First-principles data

rev-vdW-DF2//r2SCAN+rVV10 predicts that the reaction MoOF4 → MoOF3* + F* at a full inhibitor layer of acetylacetone (enol) (bound by Hacac → C5H7O2* + ½ H2; 3.3 per nm²) on bare Mo(110) (1.54 nm² cell) (remark: not checked against measurements; other bonds change too) has a ΔEr for forming the adsorbed products from the non-interacting reactants of -0.49 eV.